Simulation summary

* C3 Si1 Zr8 [R$\bar{3}$m, #166], at 12 GPa: DFT (PBEsol) electronic density of states near the Fermi level (within about 0.4 eV) 0.561 states/eV per atom
* Nb4WCr3N4 [Amm2], +1% uniaxial strain along [100]: mBEEF electronic density of states near the Fermi level (within about 0.4 eV) 0.357 states/eV per atom
* Ag3 As1 Cd2 O6 [C2/m, #12], +2.4% shear strain between [010] and [100]: DFT (PBEsol) electronic density of states near the Fermi level (within about 0.4 eV) 0.151 states/eV per atom, total energy per atom referenced to zero strain 0.877 meV atom⁻¹, τ$_{shear}$ 0.842 GPa
* Co2 Cu1 Mo4 Ni1 [Pmm2, #25]: DFT (PBEsol) electronic density of states near the Fermi level (within about 0.4 eV) 0.833 states/eV per atom
* O8 Sb1 Ti3 Zn2 [R$\bar{3}$m, #166], +1% biaxial strain in the (10-10) plane: DFT (r2SCAN) electronic density of states near the Fermi level (within about 0.4 eV) 0.360 states/eV per atom, total energy per atom referenced to zero strain 1.934 meV atom⁻¹, half-trace of the in-plane stress tensor (compression negative) 2.609 GPa
* S1 Se3 Ti1 W1 [C2/m, #12], at 2 GPa: DFT-LDA electronic density of states near the Fermi level (within about 0.4 eV) 0.601 states/eV per atom
* Fe1 Nb3 Ru2 Ti6 [Cmmm, #65]: MS1 electronic density of states near the Fermi level (within about 0.4 eV) 0.814 states/eV per atom
* C3 Ge6 Si5 [Cm, #8], +1% uniaxial strain along [001]: AM05 electronic density of states near the Fermi level (within about 0.4 eV) 0.076 states/eV per atom
* W3GaC2 [P63/mmc], -2.4% biaxial strain in the (0001) plane: hybrid DFT (HSE06) electronic density of states near the Fermi level (within about 0.4 eV) 0.514 states/eV per atom
* Al3 Ge1 Sc2 Si1 [P$\bar{1}$, #2], +3% biaxial strain in the (001) plane: DFT (r2SCAN) electronic density of states near the Fermi level (within about 0.4 eV) 0.302 states/eV per atom, total energy per atom referenced to zero strain 19.21 meV atom⁻¹, half-trace of the in-plane stress tensor (compression negative) 5.441 GPa
* Hf1 Te8 V1 Zr2 [P2/m, #10]: optB88-vdW electronic density of states near the Fermi level (within about 0.4 eV) 0.467 states/eV per atom, spin polarization near E$_{F}$ 42.04 %, largest atomic spin magnetic moment 1.570 μ_B
* Ag1 Cu1 Pd4 Sn2 [P4/nmm, #129]: WC electronic density of states near the Fermi level (within about 0.4 eV) 0.408 states/eV per atom
* Cu2 Mn1 Zn1 [P4/mmm, #123], -1.5% biaxial strain in the (001) plane: DFT (r2SCAN) electronic density of states near the Fermi level (within about 0.4 eV) 0.473 states/eV per atom, largest atomic spin magnetic moment 3.698 μ_B
* Mn1 Pd5 [Amm2, #38], +0.75% uniaxial strain along [100]: hybrid DFT (HSE06) electronic density of states near the Fermi level (within about 0.4 eV) 0.736 states/eV per atom, spin polarization near E$_{F}$ -19.74 %
* Au2 Ca4 Se1 [P2$_{1}$/m, #11]: hybrid DFT (HSE06) electronic density of states near the Fermi level (within about 0.4 eV) 0.365 states/eV per atom
* Co3 Ir1 Ni1 [Imm2, #44]: DFT (r2SCAN) electronic density of states near the Fermi level (within about 0.4 eV) 1.040 states/eV per atom, largest atomic spin magnetic moment 1.944 μ_B
* B2 Ba2 Co1 O6 [R$\bar{3}$m, #166]: mBEEF (remark: doubtful: the average over energy may be far from the value at the Fermi level itself, and can even change the other way) electronic density of states near the Fermi level (within about 0.4 eV) 0.256 states/eV per atom
* Mn1 Ru1 Sc4 [Pmmn, #59], on the lattice of Ti4MnRu: DFT (r2SCAN) electronic density of states near the Fermi level (within about 0.4 eV) 0.891 states/eV per atom, spin polarization near E$_{F}$ -30.32 %, largest atomic spin magnetic moment 2.831 μ_B
* Co2 In3 Ni1 [P4/mmm, #123]: PBEsol+SOC electronic density of states near the Fermi level (within about 0.4 eV) 0.708 states/eV per atom, largest atomic spin magnetic moment 0.601 μ_B, largest absolute orbital contribution to an atom's magnetic moment 0.038 μ_B
* silicon ditelluride [Pa$\bar{3}$, #205]: hybrid DFT (HSE06) electronic density of states near the Fermi level (within about 0.4 eV) 0.484 states/eV per atom
* Fe6 Ir1 Rh1 Ti8 [I4/mmm, #139]: DFT-LDA electronic density of states near the Fermi level (within about 0.4 eV) 0.877 states/eV per atom, spin polarization near E$_{F}$ 11.67 %, largest atomic spin magnetic moment 0.311 μ_B
* LaMnO3 [Pnma]: DFT (PBEsol) electronic density of states near the Fermi level (within about 0.4 eV) 0.234 states/eV per atom, spin polarization near E$_{F}$ -3.89 %, largest atomic spin magnetic moment 3.447 μ_B [expt.: ordered moment 3.87 μB (orthorhombic, for Mn)]
* Pd12 W1 [Im$\bar{3}$, #204]: PBEsol+SOC electronic density of states near the Fermi level (within about 0.4 eV) 1.119 states/eV per atom
* Ir1 Mo1 [Pnma, #62]: DFT (PBEsol) electronic density of states near the Fermi level (within about 0.4 eV) 0.774 states/eV per atom, E − E(Pmma) 37.95 meV atom⁻¹
* In3 Pu1 [P4/mmm, #123], +0.8% biaxial strain in the (001) plane: DFT (PBEsol) (remark: not the ground state) electronic density of states near the Fermi level (within about 0.4 eV) 2.031 states/eV per atom, largest atomic spin magnetic moment 5.138 μ_B, total energy per atom referenced to zero strain 0.936 meV atom⁻¹, half-trace of the in-plane stress tensor (compression negative) 0.822 GPa
* Ru4 Si6 Y1 [I$\bar{4}$2m, #121], -4.5% uniaxial strain along [110]: HSE12 electronic density of states near the Fermi level (within about 0.4 eV) 0.262 states/eV per atom
* Mg3 Mn1 Ni2 [P4/mmm, #123]: DFT (r2SCAN) (remark: not the ground state) electronic density of states near the Fermi level (within about 0.4 eV) 0.503 states/eV per atom, largest atomic spin magnetic moment 4.194 μ_B
* Al2 C1 N1 Ti4 [P$\bar{3}$1m, #162], at 10 GPa: DFT (r2SCAN) electronic density of states near the Fermi level (within about 0.4 eV) 0.395 states/eV per atom
* ordered MoSe$_{1.5}$Te$_{0.25}$S$_{0.25}$ [P1, #1]: HSE06+D3(BJ) electronic density of states near the Fermi level (within about 0.4 eV) 0.145 states/eV per atom
* Al12 Mn1 [Im$\bar{3}$, #204]: LAK electronic density of states near the Fermi level (within about 0.4 eV) 0.253 states/eV per atom
* Cu5 Ru3 Ta8 [P4mm, #99]: DFT (PBEsol) electronic density of states near the Fermi level (within about 0.4 eV) 0.569 states/eV per atom, Hill shear modulus 80.16 GPa, Hill Young's modulus E$_{H}$ 215.0 GPa, elastic stiffness c11 369.4 GPa, elastic stiffness c12 124.3 GPa, elastic stiffness c13 187.3 GPa
* Cr1 Mo2 N4 Ru1 [P3m1, #156], P3m1 order with 9% unlike pairs: DFT (PBEsol) electronic density of states near the Fermi level (within about 0.4 eV) 0.627 states/eV per atom, total energy with respect to the P$\bar{3}$m1 configuration with 18% unlike-atom pairs 62.24 meV atom⁻¹